Computed values

## Sc2Rh4Pt2B (I4/mmm), (101) surface, 18.4 Å film
HISS results
calculated VBM–CBM gap: 0.0 eV

## SbP3S6 (Pmc21)
HSE06+D3(BJ) results
calculated VBM–CBM gap: 1.1 eV

## TaZn8(110) surface (#139), 11.6 Å film
hybrid DFT (HSE06) results
calculated VBM–CBM gap: 0.0 eV

## CsRb3Se12 (#1)
GW (G0W0@r2SCAN) results
calculated VBM–CBM gap: 2.5 eV

## Ba2HfS2Se2 (#139)
hybrid DFT (HSE06) results
calculated VBM–CBM gap: 1.4 eV

## Hf6GaBi2(10-10) surface (#189), 6.6 Å film
hybrid DFT (HSE06) results
calculated VBM–CBM gap: 0.0 eV

## IrRhZnGa (#216)
hybrid DFT (HSE06) results
calculated VBM–CBM gap: 0.0 eV

## La3Al2Sn2 (Immm)
HSEsol results
calculated VBM–CBM gap: 0.0 eV

## Pt4Al3In3 (Cm)
hybrid DFT (HSE06) results
calculated VBM–CBM gap: 0.0 eV

## Hf3Pd2NiGaAl2, film with its surfaces parallel to the (010) planes, about 12 Å thick ({10-10} on the underlying hexagonal axes)
HSE12 results
calculated VBM–CBM gap: 0.0 eV

## FePt2Ni6(001) surface (#12), 21.6 Å film
hybrid DFT (HSE06) results
calculated VBM–CBM gap: 0.0 eV

## Sn2Se3(010) surface (#62), 4.0 Å film
HSE03 results
calculated VBM–CBM gap: 2.6 eV